Calculated properties

Co7In (Fm-3m, no. 225) by HSEsol => near-Fermi-level density of states (DOS, window half-width ≈ 0.2 eV) 0.442 states/eV per atom, spin polarisation of the electronic states near the Fermi level -40.47 %, largest local spin magnetic moment μ_spin 1.871 μ_B